GeSc₂Sb₂Te₇ (No. 156) | rVV10 | ΔH_f -0.55 eV per atom
MoRu₃ (No. 194), -1.5% biaxial strain parallel to (0001) | r2SCAN (remark: doubtful) | strain energy 13.93 meV atom⁻¹